{"compound": "PbGe2SiS5", "space_group": "Cm, monoclinic", "method": "PBE", "mean distance from the S site to its first shell of neighbours [Å]": 2.343}